{"compound": "TiN (titanium nitride)", "space_group": "Fm-3m", "system": "vacancy-mediated migration of Ga, replacing nitrogen, with a nitrogen-site vacancy as its partner", "method": "PBEsol on r²SCAN geometries", "remark": "the same calculation in r2SCAN missed its lab check", "activation energy of diffusion at a fixed vacancy concentration [eV]": 2.77}
{"compound": "RuSi (ruthenium monosilicide)", "space_group": "Pm-3m", "system": "vacancy-mediated migration of Co, replacing silicon, with a silicon-site vacancy as its partner", "method": "optB86b-vdW on r²SCAN geometries", "remark": "the same calculation in r2SCAN missed its lab check; a structure wasn't relaxed in its final electronic state; may not be converged with the cell's size", "activation energy of diffusion at a fixed vacancy concentration [eV]": 2.93}